HSE06 ΔSCF on r²SCAN+rVV10 geometries run on low-cristobalite SiO2 (101) facet terminated by single silanols at 4.9/nm², C atom (in C4H10AlO4; bonded to H, O and 2 C) of the adsorbed product of the step O-AlMe(OiPr)* + O3 → O-Al(OiPr)(OOOMe)* (earlier: AlMe2(OiPr) monomer binds at O-H and loses Me as CH4), coverage = 0.61/nm2 (remark: its lab check passed, but had no case like this; the product may have lower forms) finished: E_B(C 1s) (adsorbate-free surface E_vac = 0, calibrated to one experimental line) = 292.00 eV
r²SCAN ΔSCF on r²SCAN+rVV10 geometries run on pristine ruthenium (0001) substrate, C atom (in C2H3O; bonded to 3 H and C) of reacted MeCHO (split into C2H3O (on Ru) and H (on Ru)), coverage = 0.99/nm2 (remark: other products may be lower) finished: C 1s XPS peak position on a Fermi-referenced binding-energy scale calibrated with one measured line = 284.41 eV
PBEsol ΔSCF on r²SCAN+rVV10 geometries run on (111) surface of iridium with 25% of its fcc hollows occupied by oxygen in a 2×2 superstructure, C atom (bonded to 2 H and 2 C; one of 2 alike) of intact adsorbed (1,3-cyclohexadiene)(methylcyclopentadienyl)iridium, coverage = 0.98/nm2 (remark: its lab check passed, but had no case like this; the hole is probably overscreened in this small cell) finished: C 1s XPS peak position on a Fermi-referenced binding-energy scale calibrated with one measured line = 284.46 eV
RPBE ΔSCF on r²SCAN+rVV10 geometries run on Mo(110) with one threefold-site O atom per two top-layer Mo atoms (2×1 periodicity), C atom (bonded to H, 2 C and Co; one of 5 alike) of intact adsorbed CoCp(CO)2, coverage = 0.89/nm2 (remark: its lab check passed, but had no case like this) finished: C 1s XPS peak position on a Fermi-referenced binding-energy scale calibrated with one measured line = 284.35 eV
r²SCAN ΔSCF on r²SCAN+rVV10 geometries run on clean α-Al2O3(0001), C atom (bonded to 3 H and Si; C-Si 1.85 Å; one of 2 alike) of intact adsorbed SiMe3(OMe), coverage = 0.73/nm2 (remark: its lab check passed, but had no case like this; at best metastable, as a reacted form is lower) finished: E_B(C 1s) (adsorbate-free surface E_vac = 0, calibrated to one experimental line) = 289.51 eV
r²SCAN ΔSCF on r²SCAN+rVV10 geometries run on clean Si(100)-p(2×2) with buckled dimers, C atom (in C2H5S; bonded to 3 H and C) of reacted EtSH (split into C2H5S (on Si) and H (on Si)), coverage = 0.85/nm2 (remark: its lab check passed, but had no case like this; other products may be lower) finished: E_B(C 1s) (adsorbate-free surface E_vac = 0, calibrated to one experimental line) = 290.07 eV
r²SCAN ΔSCF on r²SCAN+rVV10 geometries run on hydroxylated monoclinic HfO2 (-111) facet with 2.3 terminal OH and 2.3 μ-OH groups per nm², C atom (in C12H30HfN3; bonded to 2 H, N and C; one of 5 alike) of the adsorbed product of the step O-H* + Hf(NEt2)4 → O-Hf(NEt2)3* + HNEt2, coverage = 0.76/nm2 (remark: its lab check passed, but had no case like this; the product may have lower forms) finished: E_B(C 1s) (adsorbate-free surface E_vac = 0, calibrated to one experimental line) = 290.55 eV
RPBE ΔSCF on r²SCAN+rVV10 geometries run on pristine copper (111) substrate, C atom (bonded to 2 H and 2 C; one of 2 alike) of intact adsorbed BuOH, coverage = 1.14/nm2 (remark: its lab check passed, but had no case like this; the hole is probably overscreened in this small cell) finished: C 1s XPS peak position on a Fermi-referenced binding-energy scale calibrated with one measured line = 284.86 eV